## WCl5 adsorbed on W(110)
RPBE//rev-vdW-DF2 results
remark: the same calculation in rev-vdW-DF2 missed its lab check; some starts fell apart, so it may be short-lived
adsorption energy, with more negative values meaning stronger binding: -3.60 eV
reaction energy of formation from solid tungsten, gaseous HCl and gaseous H2: -4.13 eV

## beta-Ga2O3 in C2/m, vacancy on O's site, threefold (two octahedral Ga neighbors) O site, neutral
DFT-r2SCAN results
remark: a lower structure may have been missed; this charge state may not be the stable one
separation between the vacancy site and its nearest Ga neighbour: 1.48 angstrom
vacancy–Ga distance (2nd to 3rd nearest Ga atoms): 1.97 angstrom

## amorphous HfO2 with 6.7 OH per nm², Hf(NO3)4 adsorbed, 1.19 nm² cell
r2SCAN+rVV10 results
remark: a lower, reacted state exists; one patch of a glass that a learned potential made
d(Hf_ads–O_surf), shortest: 2.08 angstrom
d(O_ads–Hf_surf), shortest: 2.61 angstrom
d(O_ads–H_surf), shortest: 1.91 angstrom
relative lengthening of the molecule's most elongated Hf-O bond upon adsorption: 6 %
q_Bader of the adsorbed molecule: -0.21 e

## a-InGaZnO4 (cooling rate 270 K/ps), O atom (of a hydroxyl; neighbours In at 2.15 Å (which has 5 O), In at 2.18 Å (6 O), In at 2.43 Å (7 O); H at 0.978 Å; 0.98 Å from the defect) at interstitial H (charge +1; as a hydroxyl; nearest metals In at 2.6 Å, In at 2.7 Å, In at 2.8 Å, Ga at 2.8 Å and Zn at 2.9 Å)
r2SCAN with a full core hole results
remark: such values missed their lab check; a learned potential made the glass; includes a lasting rearrangement of the glass
shift in the O K-edge absorption threshold with respect to the same atom without the defect: 1.86 eV
O K-edge XAS spectral centroid relative to that of the same atom in the absence of the defect: 0.79 eV

## gas-phase dissociation Hf(MeCp)(NMe2)⁻ → Hf(MeCp) + NMe2⁻
ωB97M-V//ωB97X-D3(BJ) results
remark: not checked against measurements
dissociation energy (T = 0 K): 3.65 eV

## reaction SiH(OH)2(g) + e⁻ → Si(OH)2⁺(g) + H(g) + 2e⁻
PBE0-D3(BJ)//ωB97X-D3(BJ) results
remark: not checked against measurements
thermodynamic energy threshold E_thr at 0 K: 10.74 eV

## TiSi2 in Cmcm, interstitial O, most stable site, O next to 2 Si and 2 Ti, O taken from O2 gas
PBEsol on rescaled r2SCAN geometries results
remark: not checked against measurements
solution energy without ZPE correction: -0.68 eV
ZPE-corrected solution energy (ZPE from r2SCAN): -0.63 eV

## trimethyl(pyrrolidino)silane adsorbed on amorphous SiO2 with 4.1 F per nm², adsorbed without dissociation, 0.69/nm²
r2SCAN+rVV10 results
remark: not checked against measurements; one small patch, and a learned potential made the glass; the surface is metastable, as it has a lower form
E_ad (negative values indicate attraction to the surface): -0.68 eV